First-principles data

La5YAg4 (space group P4/mmm) was studied in GGA-PBEsol (remark: without LO-TO splitting), where its highest zone-center phonon frequency equals 110 cm-1.
Within GGA-PBEsol, Sc6MnAs2 (space group P-62m) (remark: without LO-TO splitting) is found to have a highest zone-center phonon frequency of 291 cm-1.